DFT results

PBEsol predicts that a Zn dopant on a Te site in β-TeO3 (substitution level 1/8) has a net spin magnetisation per cell of 4 Bohr magnetons and a maximum local spin moment of 0.443 Bohr magnetons.

r²SCAN+rVV10 gives the neutral F vacancy (site 1 of 2) in Li2PtF6 (space group P42/mnm, tetragonal) (supercell of 36 atoms) a net spin magnetisation per cell of 1 Bohr magnetons and a maximum local spin moment of 0.497 Bohr magnetons.

HSE06 predicts that the neutral Fe vacancy in FePt6Cu (space group Fm-3m, cubic) (supercell of 32 atoms) (remark: not the ground state; doubtful) has a net spin magnetisation per cell of 14.99 Bohr magnetons.

r2SCAN gives the neutral N vacancy (4-fold site) in LaCoN3 (space group P-1, triclinic) (supercell of 30 atoms) a net spin magnetisation per cell of 1 Bohr magnetons and a maximum local spin moment of 1.093 Bohr magnetons.

SOGGA gives a Fe dopant on a Ni site (site 1 of 3) in Mg2CeNi9 (space group R-3m, rhombohedral) (substitution level 1/36) (remark: doubtful) a net spin magnetisation per cell of 7.875 Bohr magnetons.

PBEsol predicts that a Ti dopant on a Bi site in Cu2BiInSe4 (space group I-42m, tetragonal) (substitution level 1/4) (remark: doubtful) has a net spin magnetisation per cell of 0.111 Bohr magnetons and a maximum local spin moment of 0.092 Bohr magnetons.

WC predicts that neutral Cr on the In site in a sheet of InCrS3 (supercell of 20 atoms) has a net spin magnetisation per cell of 15 Bohr magnetons and a maximum local spin moment of 2.823 Bohr magnetons.

PBEsol gives Sb substituting for Se (site 5 of 6) in Rb2ZnP2Se6 (space group P-1) (1 in 24) a net spin magnetisation per cell of 1 Bohr magnetons and a maximum local spin moment of 0.289 Bohr magnetons.

r2SCAN predicts that a Re dopant on a Bi site in MgBi2O6 (space group P42/mnm, tetragonal) (substitution level 1/8) has a net spin magnetisation per cell of 0.074 Bohr magnetons and a maximum local spin moment of 0.024 Bohr magnetons.

r2SCAN gives neutral Ca on the Rb site in Rb2CaNiF6 (space group Fm-3m, cubic) (supercell of 30 atoms) a net spin magnetisation per cell of 5 Bohr magnetons and a maximum local spin moment of 1.710 Bohr magnetons.

PBEsol gives a F dopant on an O site (next to 1 Ti) in Ba3ZrTi2O9 (space group Amm2, orthorhombic) (substitution level 1/18) (remark: doubtful) a net spin magnetisation per cell of 0.305 Bohr magnetons and a maximum local spin moment of 0.102 Bohr magnetons.

r2SCAN gives P substituting for Se in Cs2Pt3Se4 (space group Fmmm) (1 in 16) a net spin magnetisation per cell of 1 Bohr magnetons and a maximum local spin moment of 0.203 Bohr magnetons.